First-principles data

Compound, Space group, System, Method, Remark, Result
beta-Ga2O3, -, "Be-for-Ga substitution, charge +1, spin 1, on the Ga site with 4 O at a mean 1.84 Å, about C1 symmetry, nucleus: O with 1 Be at 1.79 Å and 2 Ga at 2.15 to 2.18 Å, with the most spin", PBEsol on HSE06 geometries, "a lower, rearranged state exists", isotropic ¹⁷O hyperfine constant A_iso -14.1 MHz; A_dip(¹⁷O) (A∥ = A_iso + 2A_dip) -45.0 MHz; ¹⁷O nuclear quadrupole coupling e²Qq/h -7.88 MHz; Voronoi atomic spin population ρ 0.695 electrons
CH2 on Rh(111) with 6.0 preadsorbed Cl atoms per nm², -, slab area 1.01 × 10⁻¹⁴ cm² per cell, rev-vdW-DF2, -, net Bader charge of the adsorbate -0.15 e; Δφ on adsorption -0.04 eV; ω_max of the adsorbate (harmonic) 3007 cm^-1
TaN, "P-62m, No. 189", "B at an interstitial site, a further low-energy defect structure, host N dislodged to an off-lattice position by B taking its site, 5 Ta and 1 N around the B atom, which lies 0.06 Å from the closest ideal N site", DFT (r2SCAN), not checked against measurements, "relative energy above the r2SCAN lowest-energy site, where B has 1 N nearest neighbors and host N atoms are relaxed off their lattice sites, no ZPE 0.05 eV"
O interstitial near the a-Al2O3/β-Ga2O3(-201) interface, -, "0.7 Å into the β-Ga2O3 from interface 1, bonded to 1 Al + 1 Ga + 1 O at charge +1, bonded to 3 Al at charge -2", hybrid DFT (HSE06), one site in one model; the defect moves or rebonds away from this site; its depth differs with its charge; this method missed its lab check, (0/-2) charge transition level above the VBM of β-Ga2O3 3.08 eV; transition level below conduction band of β-Ga2O3 (0/-2) 1.11 eV; defect level (0/-2) above EV of a-Al2O3 2.40 eV; E_CBM(a-Al2O3) − ε(0/-2) 3.04 eV
h-BN, -, "B vacancy paired with a Be-for-B substitution, at the measured lattice, charge -1, spin 1/2, about C1 symmetry, nucleus: N with 3 B at 1.43 to 1.45 Å, 2.36 Å from the atom with the most spin", hybrid DFT (HSE06), -, ¹⁴N principal hyperfine coupling constant (smallest in magnitude) 11.3 MHz; ¹⁴N A-tensor eigenvalue of intermediate magnitude 11.4 MHz; largest-magnitude principal component of the nitrogen-14 hyperfine interaction 19.6 MHz; part of the ¹⁴N hyperfine constant a_iso due to core-electron spin polarization -2.29 MHz
c-Si, -, "F at an interstitial site paired with a substitutional Te dopant, charge 0, spin 1/2, about C3v symmetry, nucleus: Si with 4 Si at 2.35 to 2.36 Å, 3.68 Å from the atom with the most spin, mean of 6 alike", hybrid DFT (HSE06), the cell is far too small for this state; sensitive to the k-mesh; the isotropic part lacks core polarization, ²⁹Si isotropic hyperfine coupling constant -12.8 MHz; ²⁹Si anisotropic hyperfine parameter b (with A∥ = a + 2b) -0.59 MHz
clean (110)-oriented In0.5Ga0.5As surface, -, "C atom (bonded to 2 C and N) of intact adsorbed aniline, at a coverage of 0.69/nm²", PBEsol ΔSCF on r²SCAN+rVV10 geometries, "not checked against measurements; the alloy is an ordered stand-in; less sure, as electrons probably drifted into a level that the hole pulls down", C 1s binding energy minus that of C attached to N and 2 C in gas-phase C₆H₅NH₂ -0.41 eV
interstitial O near the interface of amorphous SiO2 on amorphous InGaZnO4 (model 2), -, "6.3 Å into the amorphous InGaZnO4 from interface 2, bonded to 1 Ga + 1 In + 1 Zn at charge +2, bonded to 1 Ga + 1 In + 1 Zn at charge -2", hybrid DFT (HSE06), one site in one model; the defect moves or rebonds away from this site; its depth differs with its charge, "net spin polarization N↑ − N↓ in charge state -2 0.00 Bohr magnetons; nearest-neighbour distance of the O atom (O–Ga), q = -2 1.851 Å; q_IAO(O), charge state -2 -0.96 e"
"indium gallium oxide (amorphous, 1 In per 2 Ga)", -, "O atom (bonded to 3 Ga; 2.62 Å from the defect) at interstitial H (charge -1; as a hydroxyl; nearest metals Ga at 2.4 Å, Ga at 2.6 Å, In at 2.6 Å, Ga at 2.7 Å and In at 3.0 Å)", LAK on r²SCAN geometries, "such values missed their lab check; a learned potential made the glass; metals trap two of the electrons, and in HSE06 such forms are almost never as stable as charge +1", ¹⁷O quadrupolar coupling constant C_Q 6.07 MHz
4H-SiC, "P63mc, No. 186", "Sc-for-Si substitution paired with a P-for-Si substitution, ground-state structure at each charge state q", DFT (r2SCAN), not checked against measurements, "minimum principal component of the elastic dipole tensor for q = 0 (positive = expansive) 4.9 eV; intermediate principal elastic dipole component, charge 0 (sign convention: positive = expansive) 10.5 eV; maximum eigenvalue of the elastic dipole tensor Pij for q = 0 (positive = expansive) 14.3 eV"
elementary step AlH3F* + RuF4* → RuHF4* + AlH2F* on Al/Ru-terminated RuAl(110), -, -, rev-vdW-DF2, "this method missed its lab check; the path may rise further; only an estimate, as no saddle converged; further bonds break past the saddle", "ETS − EIS, with the reactants adsorbed separately as the initial state 0.32 eV"
clean Co(0001), -, "ordered monolayer of the phosphonic acid C11H26NO3P (R-PO(OH)2 → RPO3H* + ½ H2, R = 11-aminoundecyl), Γ = 3.81 molecules nm⁻², 1/cell", BEEF-vdW on rev-vdW-DF2 geometries, not checked against measurements; uncertain by about 0.2 μB, "FM slab spin moment difference, coated minus uncoated 0.1 μB per molecule"
"fluorinated monoclinic HfO2(-111), with 18.3 F per nm²", -, "surface Hf atom (bonded to 3 O and 4 F, and to F of the adsorbate; 2.1 Å below the adsorbate-free surface's top heavy atom) beside intact adsorbed XeF2, coverage 0.76 per nm²", PBEsol ΔSCF on r²SCAN+rVV10 geometries, "its lab check passed, but had no case like this; the surface is metastable, as it has a lower form; its calibration, in a metal, may not carry over; a bond of the surface opens; less sure for a transition metal in a compound", "Hf 4f7/2 core-level binding energy (CLBE, from the surface's pre-adsorption vacuum level, aligned to one measured peak) 24.29 eV"
V_Ge center in the near-interface region of SiO2-on-Si0.5Ge0.5(001) with Si0.5Ge0.5 strained in plane to Si, -, "6.2 Å from interface 2 on the Si0.5Ge0.5 side, at a site with 2 Ge and 2 Si nearest neighbours", hybrid DFT (HSE06), one site in one model; not converged with the cell's size; this method missed its lab check, "ε(0/-1) − E_VBM, Si0.5Ge0.5 0.19 eV; energy from the 0/-1 defect transition level up to the Si0.5Ge0.5 CBM 0.55 eV; defect level (0/-1) above EV of a-SiO2 4.88 eV; E_CBM(a-SiO2) − ε(0/-1) 2.59 eV; ε(-1/-2) − E_VBM, Si0.5Ge0.5 0.43 eV; energy from the -1/-2 defect transition level up to the Si0.5Ge0.5 CBM 0.30 eV"
the reaction WBr5(g) + 5/2 CH3CH(CH3)OH(g) → W(s) + 5/2 CH3C(CH3)O(g) + 5 HBr(g), -, -, r²SCAN+rVV10//rev-vdW-DF2, "this method missed its lab check, putting depositions too far uphill", "electronic energy of reaction 3.13 eV; Gibbs reaction energy at 200 °C, all gases at 1 bar each -0.34 eV; Gibbs reaction energy at 300 °C, all gases at 1 bar each -0.92 eV; Gibbs reaction energy at 400 °C, all gases at 1 bar each -1.50 eV"
cubic Y2O3, "Ia-3, No. 206", "O vacancy paired with a Ge-for-Y substitution, ground-state structure at each charge state q", DD-r²SCAN, not checked against measurements, "defect relaxation volume in charge state +1 at EF = E_VBM -6.8 Å³; relaxation volume for q = +1, EF at the CBM -2.1 Å³; minimum dE_f/dε over defect orientations for biaxial tensile strain in the (001) plane, q = +1, EF at the VBM 19 meV/%; largest (most positive) strain derivative of the formation energy among defect orientations, (001) biaxial tension, charge state +1, Fermi level at the valence band maximum 92 meV/%; dE_f/dε for uniaxial stress ∥ [110] (ε > 0 in tension, q = +1, EF = E_VBM, min. over orientations) -15 meV/%; formation energy change per unit tensile strain under [110] uniaxial stress, highest value over orientations, q = +1, EF at the valence band maximum 60 meV/%"
NbC, "Fm-3m, No. 225", "N diffusing interstitially, N surrounded by 4 C and 4 Nb at the rate-determining saddle point for three-dimensional diffusion", DFT (r2SCAN), -, minimum N-C distance 1.93 Å; minimum N-Nb distance 2.02 Å; distance from N to the nearest ideal C lattice site 1.71 Å; N jump distance 0.91 Å
cubic SrTiO3, Pm-3m, Ir on Sr's site, DD-RSH-CAM, "spin-orbit coupling matters here, and is left out; less sure for a partly filled d or f shell; an unsure finite-size correction", transition level (2+/5+) above Ev 1.29 eV; transition level (2+/5+) below Ec 2.98 eV
gas-phase ligand-exchange reaction MoOF4 + Al(C2H5)3 → MoO(C2H5)F3 + Al(C2H5)2F, -, -, transition-state theory with Eckart tunneling on PBE0-D3(BJ)//ωB97X-D3(BJ), "not checked against measurements; overstated, as the saddle lies below the reactants", log10(k∞/cm³ molecule⁻¹ s⁻¹) at 100 °C -9.6; log10(k∞/cm³ molecule⁻¹ s⁻¹) at 200 °C -9.8; log10(k∞/cm³ molecule⁻¹ s⁻¹) at 300 °C -10.5; log10(k∞/cm³ molecule⁻¹ s⁻¹) at 400 °C -11.1
VN, "P-6m2, No. 187", "K diffusion by exchange with a vacancy, on the V sublattice, in a pair with one V vacancy", RPBE on r²SCAN geometries, not checked against measurements; a structure wasn't relaxed in its final electronic state; activation energies built on it missed their lab check, "migration barrier within the (001) plane 2.81 eV; Em (3D), upper bound 2.81 eV; peak energy of the highest impurity–vacancy exchange step, measured from the most strongly bound impurity–vacancy pair 0.48 eV"
gas-phase dissociation Zr(SiH3)(NMe2)3 → Zr(SiH3)(NMe2)2 + NMe2, -, -, B2GP-PLYP-D3(BJ)//ωB97X-D3(BJ), not checked against measurements, energy required to break the bond at T = 0 K 4.17 eV
gaseous TaO2I, -, name: iododioxotantalum, G0W0@ωB97X-D3(BJ)//ωB97X-D3(BJ), not checked against measurements, "ionisation energy of occupied level 1, counted from the highest, degenerate levels grouped 10.3 eV; ionisation energy of occupied level 2, counted from the highest, degenerate levels grouped 10.5 eV; ionisation energy of occupied level 3, counted from the highest, degenerate levels grouped 10.9 eV; ionisation energy of occupied level 4, counted from the highest, degenerate levels grouped 11.6 eV; ionisation energy of occupied level 5, counted from the highest, degenerate levels grouped 12.2 eV; ionisation energy of occupied level 6, counted from the highest, degenerate levels grouped 12.6 eV"
clean (100)-oriented TiN surface, -, "C atom (in C4H10N; bonded to N and 3 C) of the adsorbed product of the step SiH2(NHtBu)2 → SiH2(NHtBu)* + NHtBu*, at a coverage of 0.86/nm²", PBEsol ΔSCF on r²SCAN+rVV10 geometries, "its lab check passed, but had no case like this; the program warned about the relaxation's electronic state; the product may have lower forms; the hole is probably overscreened in this small cell", "EB(C 1s) (EF = 0, calibrated to one experimental line) 286.94 eV"
OH-terminated α-cristobalite SiO2(101) with 4.9 single Si-OH groups per nm², -, "band of the symmetric Ge-O stretch of OH bonded to Ge (one mode per cell) at the reacting site before the step Ge-O-H* + Hf(NMe2)4 → Ge-O-Hf(NMe2)3* + HNMe2 (earlier: GeCl4 binds at O-H and loses Cl as HCl, then H2O replaces the grafted group's Cl with OH, releasing HCl (three times)), computational cell 1.6 nm² in area", DFT-PBEsol, "such values missed their lab check in r2SCAN+rVV10; less sure, as it couples to atoms that were held", wave number (harmonic) 672 cm^-1